Calculated properties

r²SCAN run on PuGe2 (P6/mmm, #191) (remark: not the ground state; doubtful: the cell isn't fully relaxed) finished: E_form = -0.48 eV/atom
BEEF-vdW run on Hf3PbC2 (P6_3/mmc, #194) finished: E_form = -0.78 eV/atom